r2SCAN+rVV10 gives Ca₂Pd₃ (space group R-3m) a bulk modulus of 77 GPa. Eliashberg theory (on r2SCAN's linear response, with PBEsol's spin-orbit correction) predicts that SnBi (space group I-4m2) has a r2SCAN electronic specific heat coefficient γ, including any spin-orbit correction of 5.85 mJ/(mol K²), an anisotropic Migdal–Eliashberg critical temperature Tc (r²SCAN, SOC-corrected where applicable) of 6.1 K, an electron-phonon coupling constant λ of 1.36, an isotropic Eliashberg Tc of 6.0 K, a superconducting gap variation across the Fermi surface (r2SCAN, SOC-corrected where applicable) of 33 % and a clean-limit λL (r2SCAN, SOC-corrected where applicable) of 45 nm. ensemble Monte Carlo (on r2SCAN's valleys corrected by HSE06) gives chalcopyrite CuBS₂ an electron vd (100 kV/cm) of 1.46 10⁷ cm/s. strained cells' levels (r2SCAN, without spin-orbit coupling) gives Mg₂Sn₂As₃P (space group C2) (temperature: 900, bands: hse06, carriers: electrons, doping: 19) a deformation potential constant E1 for electrons of 4.3 eV. r2SCAN+rVV10 predicts that Rh₇Ir₂(10-10) (space group P-31m) has a work function φ of 4.82 eV. Measurements on Mg2GeO4 (spinel, Fd-3m) find an optical gap of 5.1 eV (film, spectroscopic ellipsometry). r2SCAN+U gives Mg₂GeO₄ (magnesium orthogermanate) (space group Pnma) a calculated minimum direct energy gap of 4.35 eV. DFT (r2SCAN) predicts that Zr₅GaSb₃(21-30) (space group P6₃/mcm) has a work function φ of 3.89 eV. Meep, on r2SCAN predicts that Y4AsS2 (space group Cmcm) has a wire-grid extinction ratio (ER) at λ = 365 nm of 15.2 dB and a pass-axis transmittance of the wire grid at 365 nm of 66 %. DFT (r2SCAN) predicts that ordered Sn₀.₇₅Si₀.₂₅O₂ (space group Immm) has a calculated minimum direct energy gap of 2.29 eV. DD-RSH-CAM with spin-orbit coupling gives SrAl₄O₇ (strontium dialuminate) (space group C2/c) a calculated minimum direct energy gap less the fundamental gap with the dielectric-dependent range-separated hybrid DD-RSH-CAM of 0.00 eV. r2SCAN, with independent particles predicts that CoSn2 (space group I4/mcm) has a film k at 365 nm of 3.89 and an optical constant n of the film at a wavelength of 365 nm of 3.98. DFT (r2SCAN) predicts that pyrite-type magnesium dioxide has a bulk modulus of 143 GPa. r2SCAN+rVV10 gives LiAsF₆·H₂O(112) (space group Imma) a surface energy of 0.30 J/m^2. Boltzmann equation in r2SCAN+rVV10 gives BeP₂ (beryllium diphosphide) (space group C2/c) a relative coherence contribution to the lattice thermal conductivity at 300 K (BTE, r2SCAN) of 0.29 %, a r2SCAN Boltzmann-transport lattice thermal conductivity anisotropy (highest/lowest direction) at 300 K of 1.20, a κ_lat along the lowest-conductivity axis (T = 300 K, BTE, r²SCAN) of 78.30 W/m·K, a mean relative phonon linewidth at 300 K (BTE, r2SCAN) of 0.22 % and an average lattice thermal conductivity at 300 K from the Boltzmann transport equation with r2SCAN of 88.14 W/m·K. r2SCAN+DMFT at 600 K with J = 0.3 eV and a fixed double counting, paramagnetic, with an assumed rate for phonons predicts that Fe₃Co₅ (space group Cmmm) (j: 0.3, double counting: fixed, bands: r2scan, kelvin: 600) (remark: with mostly assumed scattering) has a DMFT-calculated dc resistivity in the PM phase at 600 K of 26 μΩ·cm. hybrid DFT (HSE06) gives Sr₂ZrO₄ (space group P4₂/ncm) (temperature: 300) a lattice contribution to the thermal conductivity at 300 K, maximum over all directions (Boltzmann transport, HSE06) of 2.18 W/m·K, an average lattice thermal conductivity without isotope scattering at 300 K from the Boltzmann transport equation using HSE06 of 1.85 W/m·K, a relative weight of the four-phonon channel in the scattering of phonons that carry heat, from HSE06-based Boltzmann transport at 300 K of 16.8 %, a HSE06 BTE mean free path Λ50 at 50% thermal conductivity accumulation at 300 K of 1.7 nm, a HSE06 lattice thermal conductivity in the a direction at 300 K from the phonon BTE of 2.18 W/m·K and a HSE06-BTE κl ∥ b at 300 K of 2.18 W/m·K. DFT (r2SCAN) gives MgPt₅P (space group P4/mmm) a percentage of the positive CTE contribution offset by negative-Grüneisen modes at 300 K (r2SCAN) of 0.00 %, an orientationally averaged coefficient of linear thermal expansion αL at 300 K from fully quasiharmonic r²SCAN calculations of 10.3 ×10⁻⁶ K⁻¹ and a r2SCAN adiabatic barocaloric coefficient dT/dp at 300 K of 3.32 K/GPa. Boltzmann equation in PET-OMat, on a structure that the potential relaxed and DFT didn't gives Rb₂Mn₃Te₄ (space group Ibam) (temperature: 300) a mode-averaged relative phonon linewidth ⟨Γ/ω⟩ (MLFF + BTE, 300 K) of 4.16 %, a fractional contribution of the wave-like channel to κph at T = 300 K from the BTE using a machine-learning potential (MLP) of 21.12 %, a four-phonon scattering fraction for heat-carrying phonons at 300 K (BTE, MLIP) of 24.5 % and a mean free path above which phonons carry half of the heat at 300 K (Boltzmann transport, machine-learned potential) of 6.8 nm. HSE06, of the electrons alone, at long wavelengths gives Dy₂Te₄O₁₁ (space group C2/c) a Δn of 0.271 and a n of 2.023. As measured, SnSe2 (P-3m1) has a formation enthalpy of -125 kJ/mol (298 K). HSE06+D3 predicts that SnSe₂ (stannic selenide) (space group Fdd2) has a formation enthalpy of -0.33 eV per atom. Meep, on r2SCAN predicts that HfNbC₂ (space group R-3m) has a wire-grid extinction ratio (ER) at λ = 365 nm of 30.3 dB and a pass-axis transmittance of the wire grid at 365 nm of 65 %. Boltzmann equation in r2SCAN+rVV10, with Cd's mass set to 9 predicts that CdBe4Te5 (space group I-4) (temperature: 300, mass of: Cd, mass: 9.0) has a Tr(κph)/3 at T = 300 K from the phonon Boltzmann equation at the r2SCAN level, with one atomic species assigned a different mass of 24.08 W/m·K, a largest principal value of the r2SCAN BTE lattice thermal conductivity tensor at 300 K with the mass of one element artificially altered of 24.10 W/m·K, a κ_lat along the lowest-conductivity axis (T = 300 K, BTE, r²SCAN, mass of one atomic species changed) of 24.03 W/m·K, a ratio of maximum to minimum directional lattice thermal conductivity at 300 K from the Boltzmann transport equation with r2SCAN and an altered atomic mass for one element of 1.00, an isotopically pure average lattice thermal conductivity at 300 K (r2SCAN, BTE, one element's mass changed) of 30.97 W/m·K and a mean relative phonon linewidth at 300 K (BTE, r2SCAN, one element's mass changed) of 0.49 %. DFT (r2SCAN) predicts that ordered MgTe₀.₈S₀.₂ (space group I-4m2) has a high-frequency dielectric constant ε∞ (r2SCAN) of 4.83. Boltzmann equation in r2SCAN predicts that NaGaTe₂ (space group I4/mcm) has a r2SCAN average phonon linewidth-to-frequency ratio at 300 K of 10.0 %.